Simulation summary

crystal	space group	system	method	result	expt.
BaRh2AsP	I4mm	(100) surface, 5.9 Å film	PBEsol	mean distance to the nearest neighbour 2.511 Å; distance between the film's outermost nuclei 4.441 Å; shortest distance between two atoms 2.229 Å	-
MgLa2TiO6	R-3	(11-20) surface, 11.1 Å film	PBEsol	surface energy 1.08 J/m2	-
α-stannous oxide	P4/nmm	2D sheet, 1 layer	PBE+D3	calculated smallest direct gap 3.056 eV	bulk SnO (P4/nmm): smallest direct gap = 2.27 eV
AlSc4N5	I4/mmm	-	PBEsol	lattice constant a 3.127 Å; lattice constant c 21.91 Å; density 4.292 g/cm³; mean distance to the nearest neighbour 2.136 Å; mean distance from Al to its 6 nearest neighbours 2.163 Å	-